First-principles data

[LAK on r2SCAN geometries] a-In–Ga–Zn–O with cation ratio In:Ga:Zn = 4:2:3, O atom (bonded to 1 In, 1 Ga and 1 Zn at 1.83 to 2.18 Å), non-defective cell, melt-quench realization 6 (remark: such values missed their lab check; a learned potential made the glass): NQCC C_Q for ¹⁷O = 5.12 MHz
[HSE06 hybrid DFT] hydrogen interstitial (H_i) in amorphous Ga-Zn oxide with Ga:Zn = 1:2, independent structural model 6 with 156 atoms (remark: a learned potential made the glass; not checked against measurements; the RPA puts such levels lower in energy): position of the (+1/-1) defect level below the bottom of the conduction band (energetically most favourable site for each charge, hydride centres only at -1) = -0.18 eV, depth of the thermodynamic transition level ε(+1/-1) below the CBM, using the most stable site for each charge = -0.18 eV
[r2SCAN ΔSCF on HSE06 geometries] Si(001) with an overlayer of SiO2, O atom (bonded to 2 Si at 1.61 to 1.62 Å with an angle of 131°; 3.4 Å from the defect's centre; 1.4 Å into the amorphous SiO2 from the interface) at a Si dangling bond (backed by three Si, a model of the Pb1 centre) (charge 0; spin moment 1 μB; 0.7 Å into the Si from the interface) in a stack (remark: atoms' shifts narrowly missed their lab check; one small model of the interface; the mean of any spin-split line): EB − ⟨EB⟩ for O 1s (average taken inside the amorphous SiO2 without the defect) = -0.75 eV
[rev-vdW-DF2] stepped Ru(10-15) with one Ru atom at a depth of 3.9 Å replaced by P (remark: this method missed its lab check on pure metals): substitution energy E_sub with PH3 gas minus 3/2 H2 as the P reservoir and solid Ru as the Ru reservoir = 0.20 eV